{"formula": "α-cristobalite SiO₂(101) slab with single (Q3) silanols at a coverage of 4.9 nm⁻²", "case": "C atom (in C5HCuF6O2; bonded to 3 F and C; one of 2 alike) of the adsorbed product of the step O-H* + Cu(hfac)2 → O-Cu(hfac)* + Hhfac, adsorbate coverage of 0.61 per nm²", "xc": "r2SCAN ΔSCF on r2SCAN+rVV10 geometries", "remark": "not checked against measurements; the product may have lower forms", "C 1s XPS peak shift in binding energy, referenced to C with 4 bonded H neighbours in CH₄ vapour [eV]": 7.68, "C 1s CLS in the initial-state approximation, relative to C bonded to 4 H in an isolated CH₄ molecule [eV]": 8.68, "final-state contribution to the C 1s core-level shift relative to C bonded to 4 H in gas-phase CH₄ [eV]": -1.00}
{"formula": "wurtzite gallium(III) nitride", "sg": "#186", "case": "Be_Ga-Fᵢ complex, charge -1, Cs symmetry, local vibrational mode: the highest of 7, shared by the defect's Be and F", "xc": "r2SCAN meta-GGA", "fractional contribution of the defect's beryllium atom to the kinetic energy of the mode": 0.52, "fractional contribution of the defect's fluorine atom to the kinetic energy of the mode": 0.18, "modal KE fraction (N neighbour, 2.07 Å from defect F)": 0.09, "modal KE fraction (N neighbour, 1.79 Å from defect Be)": 0.04, "modal KE fraction (N neighbour, 1.80 Å from defect Be)": 0.04, "angle of the mode eigenvector to the crystallographic c axis at the defect's beryllium atom [degrees]": 27}
{"formula": "Mo(110) with no preadsorbed species", "case": "band of the bend of CH bonded to two C and Mo (mixed with the bend of CH bonded to two C and two Mo; the 3rd highest in wavenumber of 6 such; 2 modes per cell) at the reacting site after the step aniline → NHPh* + H* (aniline dissociates at a bond to H), 1.1 nm² supercell", "xc": "r2SCAN+rVV10", "remark": "the product may have lower forms", "proportion of the band due to the named motion [%]": 49}
{"formula": "thermal (plasma-free) ALD of Pt on Pt(111), Pt(CH₃)₂(CO)₂ + N₂H₄ chemistry", "case": "doses: 10 Pa for 2 s then 100 Pa for 10 s, with 5 s purges", "xc": "a mean-field microkinetic model on rev-vdW-DF2 (worse than guessing on published processes)", "remark": "this model missed its lab check; the model has no sink for the precursor's carbon, so any that stays limits growth; rests on which adsorbates are assumed to crowd each other; the precursor may go on decomposing, so the real window may end far lower; the film may be impure", "minimum ALD-window substrate temperature (50–400 °C scanned) [°C]": 350}
{"formula": "amorphous In-Ga-O with In:Ga = 1:5", "case": "Ga atom (with a share of the trapped electrons; neighbours O at 1.85, 1.86 and 1.90 Å; nearest metal In at 2.60 Å; 3.16 Å from the defect) at interstitial H (charge -1; as a hydroxyl; nearest metals Ga at 2.6 Å, In at 2.7 Å, Ga at 2.8 Å, Ga at 2.9 Å and Ga at 3.2 Å)", "xc": "r2SCAN meta-GGA", "remark": "such values missed their lab check; a learned potential made the glass; metals trap two of the electrons, and in HSE06 such forms are almost never as stable as charge +1; includes a lasting rearrangement of the glass", "NQCC C_Q for Ga-71 [MHz]": -16.5, "η (EFG)": 0.88}
{"formula": "amorphous Ga-Zn oxide (Ga:Zn = 1:5)", "case": "O atom (bonded to 1 Ga and 3 Zn; 3.34 Å from the defect) at interstitial H (charge -1; as H on metal; nearest metals Zn at 1.6 Å, Zn at 1.7 Å, Zn at 2.8 Å, Zn at 3.1 Å and Zn at 3.2 Å)", "xc": "r2SCAN meta-GGA", "remark": "not checked against measurements; a learned potential made the glass; usually not the lowest form at this charge; includes a lasting rearrangement of the glass; without the cell's charged background, about 0.2 eV higher per unit of positive charge; with the core hole its sign may differ", "initial-state oxygen 1s core-electron binding energy minus its mean value in the film without defects [eV]": 0.45, "O 1s binding energy shift without final-state effects, relative to the same atom in the absence of the defect [eV]": 0.13}
{"formula": "bare (111)-oriented palladium surface", "case": "C atom (bonded to H, 2 C and Ru; C-C 1.44 to 1.48 Å, C-Ru 2.14 Å; one of 2 alike) of intact adsorbed Ru(EtCp)2, adsorbate coverage of 0.95 per nm²", "xc": "RPBE ΔSCF on r2SCAN+rVV10 geometries", "remark": "its lab check passed, but had no case like this; partly dissociated, with a bond stretched by over 18%", "C 1s binding energy (referenced to the Fermi level, calibrated to one measured line) [eV]": 283.94}
{"formula": "monoclinic HfO2(001) on amorphous SiO2", "case": "O atom (bonded to 4 Hf at 2.17 to 2.24 Å; 3.1 Å from the defect's centre; 2.6 Å into the monoclinic HfO2 from the interface) at an O vacancy (charge -1; spin moment 1 μB; 0.8 Å into the monoclinic HfO2 from the interface) in a stack", "xc": "PBEsol ΔSCF on HSE06 geometries", "remark": "atoms' shifts narrowly missed their lab check; one small model of the interface", "initial-state O 1s binding energy shift relative to the same atom in the defect-free structure [eV]": -0.22, "ΔEB^final(O 1s), screening term only, vs. the same atom without the defect [eV]": -0.02}
{"formula": "clean (2 × 1) Si(001) surface", "case": "band of the Si-Ge stretch of GeH3 bonded to Si (mixed with the motion of the slab's own bonds; one mode per cell) at the reacting site after the step GeH4(g) → GeH3* + H* (at the two atoms of one dimer (bare Si and bare Sn)), 2.4 nm² supercell", "xc": "r2SCAN+rVV10", "remark": "the product may have lower forms", "bond length averaged over the stretching bonds [Å]": 2.373, "Cartesian IFC between the bonded atoms in the bond direction [eV/Å²]": 8.5}
{"formula": "gaseous VO(NH2)", "case": "name: amidooxovanadium", "xc": "G0W0@ωB97X-D3(BJ)//ωB97X-D3(BJ)", "remark": "not checked against measurements", "vertical ionization energy from occupied level 1 (counted from the HOMO, degenerate levels as one) [eV]": 8.0, "vertical ionization energy from occupied level 2 (counted from the HOMO, degenerate levels as one) [eV]": 8.2, "vertical ionization energy from occupied level 3 (counted from the HOMO, degenerate levels as one) [eV]": 9.4, "vertical ionization energy from occupied level 4 (counted from the HOMO, degenerate levels as one) [eV]": 9.5, "vertical ionization energy from occupied level 5 (counted from the HOMO, degenerate levels as one) [eV]": 11.1, "vertical ionization energy from occupied level 6 (counted from the HOMO, degenerate levels as one) [eV]": 11.6}
{"formula": "[Au(C₃H₂O₄)(OH)(H₂O)](aq)", "case": "square planar, singlet, ligand bound by 2 carboxyl O; ligand, in any protonation state: malonate", "xc": "B3LYP-D4/C-PCM with 12 explicit outer waters", "average bond distance between Au and the carboxyl O of the ligand [Å]": 2.004, "average Au–OH bond length [Å]": 1.973, "average gold–water bond length [Å]": 2.019, "number of solute–outer water hydrogen bonds with the solute as donor": 3, "total number of HBs accepted from the outer solvating waters": 4}
{"formula": "AlN, layered hexagonal, buckling suppressed by constraint, cation-site dopants Ca (16.7%) and Ti (16.7%)", "case": "epitaxially strained to the (0001) plane of the wurtzite phase at -2% biaxial strain, single Al₃₂Ca₈Ti₈N₄₈ SQS", "xc": "DFT (PBEsol)", "remark": "not checked against measurements", "energy relative to the wurtzite film [meV per formula unit]": 430.1}
{"formula": "otherwise clean Ge(001)-2×1", "case": "reaction Br* + H* → HBr(g) (recombinative desorption) at facing atoms of two dimer rows (Ge-Br and Sn-H), 2.56 nm² cell", "xc": "transition-state theory on RPBE//r2SCAN+rVV10", "remark": "r2SCAN+rVV10 missed its lab check on barriers", "log₁₀ of the first-order rate constant for barrier crossing at 300 °C, in s⁻¹": 6.1, "log₁₀ of the first-order rate constant for barrier crossing at 400 °C, in s⁻¹": 7.1, "log₁₀ of the first-order rate constant for barrier crossing at 500 °C, in s⁻¹": 7.9}
{"formula": "substitutional fluorine impurity (F_O) in amorphous In-Ga-Zn-O of composition In:Ga:Zn = 1:3:2", "case": "mean of the values at the individual sites", "xc": "r2SCAN meta-GGA", "remark": "a learned potential made the glass; not checked against measurements", "Fermi level, counted upwards from the conduction band minimum, at which the ion takes two electrons and parts into a neutral O vacancy and a distant ion (charge +1) [eV]": 0.46}
{"formula": "YAl", "sg": "Cmcm", "case": "randomly placed Al vacancies, 6.2 per 100 lattice sites, or 12% of the Al sites", "xc": "r2SCAN on PBEsol geometries", "remark": "even the perfect host changes shape in PBEsol, so it may not keep this structure; many defects may have changed form on relaxing; a cell changed shape, which a film might not allow; not fully relaxed", "N(EF) [states/(eV atom)]": 0.85}
{"formula": "Br adsorbed on clean Rh(111), coverage 1.3 nm⁻²", "case": "surface unit cell of 0.75 nm²", "xc": "r2SCAN+rVV10", "remark": "its electronic state is in doubt; r2SCAN+rVV10's magnetism here may be an artefact", "mean q_Bader of added Br (fcc hollow, bonded to 3 Rh) [e]": -0.28, "average d(Br–Rh) (added Br at fcc site, bound to 3 Rh) [Å]": 2.544}
{"formula": "monoclinic zirconium oxide", "case": "Ga_Zr-V_O complex, charge 0, spin 1/2, on the O site with 3 Zr at a mean 2.09 Å, about C1 symmetry, nucleus: Zr with 6 O at 2.04 to 2.28 Å, 3.48 Å from the atom with the most spin", "xc": "DD-PBE0 on HSE06 geometries", "remark": "hardly checked against measurements for such a metal; this charge is never the stable one; the orbital term is left out, and may be large; the isotropic part lacks core polarization", "b(⁹¹Zr) (axial hf coupling, A∥ = a + 2b) [MHz]": -9.89}
{"formula": "gas-phase ligand exchange Cu(P(CH3)3)(acac) + Si2H6 → CuH(P(CH3)3) + CH3C(O)CHC(CH3)OSiH2SiH3", "case": "acac: acetylacetonate", "xc": "ωB97X-D3(BJ)", "new Cu–H bond length in the first product [Å]": 1.54, "first-product Mayer bond order for the newly created Cu–H bond": 0.95, "q_Cu (Hirshfeld, product 1) [e]": 0.06, "newly formed Si–O bond distance in product 2 [Å]": 1.70, "Mayer bond order between the newly bonded Si and O atoms in the second product": 1.09, "Hirshfeld atomic charge of silicon at the reaction centre in the second product [e]": 0.28}
{"formula": "Al4Sb3As", "sg": "P-43m", "case": "Si on Al's site, an ordered alloy, in the growth that favours it most, with chemical potentials relative to the elements of 0 eV for Si and -0.48 eV for Al", "xc": "r2SCAN+rVV10 with HSE06 band edges + a hydrogenic model with r2SCAN's band mass", "remark": "not checked against measurements", "formation energy E_f of the defect with charge 0 for a Fermi level at the top of the valence band [eV]": 1.40}
{"formula": "aqueous cleavage of the Ge-S bond of Ge(OH)3-SGeH3 (a cluster model of sulfur-passivated germanium) by HF", "case": "with 3 extra explicit water molecules and 1 M etchant, via an associative route", "xc": "ωB97M-V/C-PCM//B3LYP-D4", "remark": "this method missed its lab check", "relative Gibbs energy of the pre-reactive complex (25 °C, separated reactants as zero) [kJ/mol]": 23.9, "relative Gibbs energy of TS1 (Ge-F bond forming and H transfer, 25 °C, separated reactants taken as zero) [kJ/mol]": 43.6, "ΔG of the first intermediate (adduct) vs. separated reactants at 25 °C [kJ/mol]": 23.3, "Gibbs free energy of the second transition state (H transfer) relative to the separated reactants at 25 °C [kJ/mol]": 63.6, "relative Gibbs energy of the adduct INT2 (25 °C, separated reactants as zero) [kJ/mol]": 51.2}
{"formula": "amorphous Ga-Zn oxide (Ga:Zn = 1:2)", "case": "O atom (bonded to 3 Zn; 3.15 Å from the defect) at interstitial H (charge -1; as H on metal; nearest metals Zn at 1.7 Å, Zn at 1.7 Å, Zn at 2.6 Å, Ga at 2.7 Å and Zn at 2.7 Å)", "xc": "r2SCAN meta-GGA", "remark": "such values missed their lab check; a learned potential made the glass; usually not the lowest form at this charge", "C_Q(¹⁷O) [MHz]": 4.86, "η (EFG)": 0.30}
{"formula": "threefold-coordinated Ga atom with one dangling bond and three N neighbours, near the interface between HfO₂ and GaN(0001)", "case": "0.7 Å into the GaN from interface 1, the Ga face, (0001), of GaN against HfO2, total charge 0, reaction: Ga-H + H2O → Ga-OH + H2", "xc": "r2SCAN+rVV10 + transition-state theory with a kT/h prefactor", "remark": "one path at one site in one model; not checked against measurements", "common logarithm of the forward rate coefficient in s⁻¹, with zero-point correction, at 125 °C": -1.7, "common logarithm of the forward rate coefficient in s⁻¹, with zero-point correction, at 400 °C": 4.5, "zero-point-corrected log10 of the reverse reaction rate in s⁻¹ at 125 °C": -2.8, "zero-point-corrected log10 of the reverse reaction rate in s⁻¹ at 400 °C": 3.9}
{"formula": "a-InGaZnO₄ cooled at a rate of 270 × 10¹² K/s", "case": "O atom (of a hydroxyl; neighbours In at 2.16 Å (which has 6 O), In at 2.25 Å (6 O), Zn at 2.26 Å (5 O), Zn at 2.45 Å (5 O); H at 0.969 Å; 0.97 Å from the defect) at interstitial H (charge +1; as a hydroxyl; nearest metals In at 2.5 Å, Zn at 2.5 Å, Zn at 2.7 Å, Zn at 2.7 Å and In at 2.7 Å)", "xc": "r2SCAN with half a core hole", "remark": "such values missed their lab check; a learned potential made the glass", "oxygen K-edge absorption threshold shift ΔE relative to the same atom in the absence of the defect [eV]": 2.41, "O K-edge XAS spectral centroid relative to that of the same atom in the absence of the defect [eV]": 1.38}
{"formula": "niobium disilicide", "sg": "#180", "case": "Ni_Nb defect", "xc": "r2SCAN meta-GGA", "remark": "not checked against measurements", "Ni impurity formation energy, referenced to bulk Ni and bulk Nb [eV]": 2.66}
{"formula": "AlTi₂C", "sg": "#194", "case": "Na_Al defect", "xc": "r2SCAN meta-GGA", "remark": "not checked against measurements; a structure wasn't relaxed in its final electronic state", "Na impurity formation energy, referenced to bulk Na and bulk Al [eV]": 2.82}
{"formula": "Ga atom inserted into amorphous TaC", "case": "relaxation started from the biggest holes in the network, averaged over sites", "xc": "r2SCAN meta-GGA", "remark": "this method missed its lab check; a learned potential made the glass; the glass settled further at some sites; an estimate, as the glass settled further at some sites; a lower path may be missing; other atoms move most in some hops; single hops understate the barrier to diffusion", "saddle-point solution energy of the lowest-barrier hop vs. bulk Ga [eV]": 2.40}
{"formula": "GaF3(01-12) with one added GaF3 unit", "case": "reaction Ga* + F* + C2H6(g) → Ga(C2H5)* + HF(g) at the added Ga atom (originally bonded to 6 F), 2.01 nm² cell", "xc": "r2SCAN+rVV10", "remark": "not checked against measurements", "reaction energy of ligand uptake [eV]": 0.54}
{"formula": "a-InGaZnO (In:Ga:Zn = 3:1:1)", "case": "O atom (bonded to 3 In and 1 Ga; 3.66 Å from the defect) (the lower in coupling of 2 such) at an O vacancy (charge +2; the missing O was bonded to 4 In; nearest metals In at 2.2 Å, In at 2.6 Å, In at 2.7 Å, In at 3.1 Å and In at 3.6 Å)", "xc": "r2SCAN meta-GGA", "remark": "such values missed their lab check; a learned potential made the glass", "C_Q(¹⁷O) [MHz]": -2.36, "η (EFG)": 0.39}
{"formula": "monoclinic HfO₂(1̄11), bare", "case": "reaction NH3 → NH2* + H* (dissociative adsorption), 1.31 nm² surface cell", "xc": "RPBE//r2SCAN+rVV10", "remark": "r2SCAN+rVV10 missed its lab check on barriers", "barrier height ΔE‡ referenced to the adsorbed reactant state [eV]": 0.73, "relative energy of the TS (separated reactants = 0) [eV]": -0.05, "activation energy of the backward reaction [eV]": 0.05}
{"formula": "indium(III) phosphide", "sg": "#216", "case": "recoiling P atom, one simulation of a primary knock-on atom with 4 bonds to indium, 0 K cell of 144 atoms, launched with 10.9 eV roughly 3° off [100] and 52° from head-on toward a bonded neighbor, launch line passing 1.9 Å from the indium atom 4.5 Å ahead", "xc": "r2SCAN molecular dynamics", "E_pot(t = 38.62 fs) − E_pot(perfect crystal) [eV]": 6.10, "E_pot(t = 58.64 fs) − E_pot(perfect crystal) [eV]": 8.53, "E_pot(t = 88.5 fs) − E_pot(perfect crystal) [eV]": 9.23, "E_pot(t = 130.24 fs) − E_pot(perfect crystal) [eV]": 8.86, "E_pot(t = 192.85 fs) − E_pot(perfect crystal) [eV]": 8.45, "E_pot(t = 291.98 fs) − E_pot(perfect crystal) [eV]": 8.07}
{"formula": "Nb₄N₃", "sg": "#139", "case": "Ge diffusion via vacancies, Nb sublattice, paired with V_Nb, rich limits at the elemental references or the onset of spontaneous vacancy formation, other compounds not considered", "xc": "RPBE on r2SCAN geometries", "remark": "the same calculation in r2SCAN missed its lab check; diffusion in real samples may be far faster", "activation energy of diffusion with equilibrium vacancies, Nb-rich [eV]": 4.31, "activation energy of diffusion with equilibrium vacancies, N-rich [eV]": 2.94}
{"formula": "interfacial V in the Rh(111)/Al₂O₃(0001) coincidence interface (alpha polymorph of Al₂O₃, Al-terminated)", "case": "one solute atom per 0.75 nm², with Al₂O₃ strained -2.2% and -2.2% to fit a 3:1 surface-cell match at 30° rotation", "xc": "RPBE", "remark": "the same calculation in r2SCAN missed its lab check; an idealized interface, with no sites tried inside the Al2O3; the cell's two interfaces act on each other across the thin layer", "Rice-Wang change in work of separation per solute atom, solute on the Rh fracture surface (negative if embrittling) [eV]": -0.02}